formula  functional  result
TiN(100) [Fm-3m]/CuGaO2(01-12) [R-3m] stack  r2SCAN+rVV10  minimum interfacial distance 2.07 Å; interface dipole -0.974 eV
YPtSb(110) [F-43m]/Pb2ZrTiO6(100) [I4mm] [perovskite (110)] stack  r2SCAN+rVV10  minimum interfacial distance 2.17 Å
Fm-3m Cu(100) on R-3c GaF3(01-12)  r2SCAN+rVV10  minimum interfacial distance 2.22 Å; interface dipole -1.37 eV
ZrTe(10-11) [P-6m2]/CaO(100) [Fm-3m] stack, coincidence cell 2  r2SCAN+rVV10  minimum interfacial distance 2.15 Å; interface dipole 2.63 eV